Simulation summary

* Rb₂KInSb₂ (#72): DFT-HSE06 computed VBM–CBM gap 1.4 eV